crystal	theory	remark	result
ScRh3(110) contact to ScAlN2(110) [wurtzite (10-10)]	r2SCAN+rVV10 with HSE06 band edges	this method failed a lab check: a barrier's change between two metals on one substrate	n-type barrier height 2.21 eV; p-type barrier height 2.00 eV
junction between InxAl1−xP (x = 0.625) and Ge1−xSnx (x = 0.0625) (substrate: Ge(110))	HSE06 + SOC	this method failed a lab check: barrier for electrons	conduction band offset Ec(Ge0.9375Sn0.0625) − Ec(In0.625Al0.375P) -0.294 eV
MgRh contact on GaAs(001)	r2SCAN with HSE06 band edges	this method failed its lab check	n-type barrier height 0.76 eV; p-type barrier height 0.46 eV
film of Pm(0001) on trigonal Si3N4(10-10)	r2SCAN+rVV10	-	shortest interfacial contact distance 2.24 Å; interface dipole potential step ΔV -2.24 eV